compound  case  theory  result
entrance complex for the Ta(CH3)3Cl + CH3Cl abstraction channel of the gas-phase Ta(CH3)3Cl2 + CH3 reaction  doublet  ωB97X-D3(BJ)  length of the Ta–Cl bond that is cleaved in the reaction 2.33 Å; Ta-Cl Mayer bond order (bond broken by the reaction) 1.15; d(C–Cl) for the bond formed by the reaction 3.57 Å; MBO(C–Cl) for the bond formed during the reaction 0.00
the reactant complex of the gas-phase ligand exchange Ta(CH3)3Cl2 + GeH4 → TaH(CH3)3Cl + GeH3Cl  singlet  ωB97X-D3(BJ)  length of the Ta–Cl bond that is cleaved in the reaction 2.33 Å; Ta-Cl Mayer bond order (bond broken by the reaction) 1.12; length of the Ge–H bond that is cleaved in the reaction 1.54 Å; Ge-H Mayer bond order (bond broken by the reaction) 0.93; d(Ta–H) for the bond formed by the reaction 3.26 Å; MBO(Ta–H) for the bond formed during the reaction 0.04